Computed values

| Formula | Symmetry | System | Functional | Remark | Calculated widest gap near the Fermi level [eV] | experiment |
|---|---|---|---|---|---|---|
| chalcopyrite CdGeP2 | I-42d | V substituting for Cd, 25% V | HSE12 | doubtful | 1.056 | undoped CdGeP2 (chalcopyrite, I-42d): band gap = 1.8 eV (298 K) |